First-principles data

With LAK, we obtain for Sc2Cu2Sn intermetallic in P4/mbm, tetragonal an atomic volume of 19 Å³ per atom.
Calculations on NaScS2 in R-3m (+3% uniaxial strain along [11-20]) with SevenNet-0+D3(BJ) (machine-learned potential) yield an atomic volume of 20 Å³ per atom.
With PBEsol, we obtain for Co8Sn intermetallic in I4/mmm, tetragonal (spin-paired calculation) an atomic volume of 11 Å³ per atom.
With r2SCAN+SOC, we obtain for HfRh4In2Si in P4/mmm (+2% biaxial strain in the (001) plane) an atomic volume of 16 Å³ per atom.
With r2SCAN, we obtain for Hf3Zr2VN6 in P3m1 (+2% biaxial strain in the (0001) plane) an atomic volume of 12 Å³ per atom.
Calculations on ScNbZr2Ti4As4 in Amm2, orthorhombic with MACE-MPA-0 (machine-learned potential) yield an atomic volume of 17 Å³ per atom.
Calculations on Ir3CuAl4 intermetallic in P2/m, monoclinic with r2SCAN yield an atomic volume of 14 Å³ per atom.
Calculations on NiCuAl2 intermetallic in P4/mmm, tetragonal (biaxially strained by +2% in the (001) plane) with LDA yield an atomic volume of 12 Å³ per atom.
With r2SCAN+D3(BJ), we obtain for ZrSb2O6F2 in P-3m1, trigonal an atomic volume of 15 Å³ per atom.
With HSE06, we obtain for MgZr3Ir2NiIn2 in Amm2, orthorhombic an atomic volume of 18 Å³ per atom.
Calculations on Y2Pd3ZnSi4 (yttrium palladium zinc silicide) in P-4m2, tetragonal (biaxially strained by -1% in the (001) plane) with r2SCAN yield an atomic volume of 17 Å³ per atom.
With r2SCAN, we obtain for TiMoTaO6 (titanium molybdenum tantalum oxide) in P-31c, trigonal (-1.5% axial strain in the [11-20] direction) an atomic volume of 11 Å³ per atom.
With PBEsol, we obtain for La2Li3AlSn4 intermetallic in P-4m2, tetragonal an atomic volume of 23 Å³ per atom.
With LDA, we obtain for Ti3Sn intermetallic in Pm-3m, cubic (biaxially strained by -2.4% in the (110) plane) an atomic volume of 16 Å³ per atom.
Calculations on Sr2MnO3 in C2/c (-1% biaxial strain in the (001) plane) with r2SCAN (remark: not the ground state) yield an atomic volume of 15 Å³ per atom.
With PBEsol, we obtain for Mg2Sn2PAs3 in Cc, monoclinic an atomic volume of 27 Å³ per atom.
Calculations on Y2Ge3Si2 in C2/m, monoclinic with r2SCAN+rVV10 yield an atomic volume of 20 Å³ per atom.
Calculations on molybdenum oxydibromide in C2/m, monoclinic (under 4 GPa pressure) with rev-vdW-DF2 yield an atomic volume of 20 Å³ per atom.
Calculations on BaPdNiAl5 in Imm2 with r2SCAN yield an atomic volume of 19 Å³ per atom.
With r2SCAN, we obtain for In4AlP3SbAs in Cc (P1 order with 100% unlike pairs) an atomic volume of 27 Å³ per atom.
Calculations on HfFe5B2 (hafnium iron boride) in Immm, orthorhombic with PBEsol yield an atomic volume of 11 Å³ per atom.
Calculations on ScWCo intermetallic in Imma, orthorhombic with PBEsol yield an atomic volume of 15 Å³ per atom.
Calculations on Pb2Ti2O5 (lead titanium oxide) in P4/mmm, tetragonal with LAK yield an atomic volume of 14 Å³ per atom.
With PBEsol, we obtain for NbRu8 intermetallic in I4/mmm, tetragonal an atomic volume of 14 Å³ per atom.